{"compound": "near-interface V_O–N defect in the o-Hf0.5Zr0.5O2(100)/a-Al2O3 stack", "system": "within non-crystalline Al2O3, 0.7 Å from interface no. 1", "method": "HSE06", "remark": "one site in one model", "total spin moment in charge state +3 [μB]": 2, "d(N–O), shortest bond of the N atom, q = +3 [angstrom]": 1.246, "net atomic charge on the N atom from IAO population analysis, charge state +3 [e]": -0.05, "Hirshfeld spin moment of the N atom carrying the most spin, charge state +3 [μB]": 1.13}
{"compound": "CuAu-type In0.5Ga0.5As", "system": "pair made of interstitial H and interstitial H, In/Ga ordered on alternating (001) planes (real alloy mostly random), charge state 0, Cs symmetry", "method": "r²SCAN", "length of the defect's H-H bond from a single-k-point calculation in a supercell of 64 sites [angstrom]": 0.749, "net spin magnetic moment [μB]": 0}
{"compound": "Ni3Al", "space_group": "Pm-3m", "system": "L12 structure, in shear on (111) along [11-2], other stresses relaxed", "method": "PBEsol", "remark": "past the first instability in PBEsol", "strain normal to the shear plane at 14% shear strain [%]": 0.2, "strain normal to the shear plane at 17.5% shear strain [%]": 0.2, "strain normal to the shear plane at 21% shear strain [%]": 0.2, "strain normal to the shear plane at 24.5% shear strain [%]": 0.2}
{"compound": "CH3 on Al/Ni-terminated NiAl(110) + 1.2 iPr-dad/nm² precoverage", "system": "1.64 nm² cell, iPr-dad: 1,4-diisopropyl-1,4-diazabutadiene", "method": "RPBE//rev-vdW-DF2", "remark": "the same calculation in rev-vdW-DF2 missed its lab check on clean surfaces; the clean surface's cell may differ in width", "ΔΔE_ads vs. clean surface (positive = weaker binding) [eV]": 0.11}
{"compound": "GaN(10-10), with one NH2 on each top Ga and one H on each top N", "system": "band of the antisymmetric N-H stretch of weakly hydrogen-bonded NH2 bonded to Ga (2 modes per cell) at the reacting site before the step N-H* + SiMe3(NMe2) → N-SiMe3* + HNMe2, 1.0 nm² cell", "method": "PBEsol", "remark": "not checked against measurements; rough, from few k-points", "in-plane IR intensity per cell (x + y) [km/mol]": 52}
{"compound": "aqueous oxidation of the Si-P bond of SiH2(OH)-PH2 (a cluster model of phosphorus-doped silicon) by H2O2 with HCl", "system": "3 extra explicit H2O, preassociated etchant at 1 mol/L, multistep oxidation", "method": "r2SCAN-D4/SMD//B3LYP-D4", "remark": "this method missed its lab check; the change with temperature is unreliable", "base-10 logarithm of the per-bond Eyring rate in s⁻¹ at 80 °C and a pre-associated etchant concentration of 1 mol L⁻¹": 3.2}
{"compound": "wurtzite OZn", "system": "pair made of N incorporated on the O sublattice and Ag incorporated on the Zn sublattice, charge 0, spin 1, about C1 symmetry, nucleus: Ag with 1 N at 2.02 Å and 3 O at 2.15 to 2.25 Å, part of the defect, 2.02 Å from the atom with the most spin", "method": "HSE06", "remark": "transition-metal guests' couplings missed their lab check; the ground state is unsure; rough, as it's sensitive to the k-mesh; the orbital term is left out, and may be large", "axial component b of the ¹⁰⁷Ag hyperfine tensor (A_∥ = A_iso + 2b) [MHz]": -18.3}
{"compound": "abstraction GeCl4(g) + GeH3(g) → GeCl3(g) + GeH3Cl(g)", "method": "CCSD(T)//ωB97X-D3(BJ)", "remark": "the same calculation in ωB97M-V missed its lab check on activation energies; its basis overbinds saddles with such heavy atoms, so the barrier is probably too low", "enthalpy of activation at 298 K (doublet pathway, from separated reactants) [kJ mol⁻¹]": 37.0}